First-principles data

| Compound | Space group | Case | Theory | Thermopower S with 1e+18 carriers/cm³ at 600 K [μV/K] | Thermopower S with 1e+19 carriers/cm³ at 600 K [μV/K] | Thermopower S with 1e+20 carriers/cm³ at 600 K [μV/K] | Thermopower S with 1e+21 carriers/cm³ at 600 K [μV/K] |
|---|---|---|---|---|---|---|---|
| BaGaNbO5 | C2/c, no. 15 | p-type conduction | HSE06 + SOC | 780 | 582 | 384 | 190 |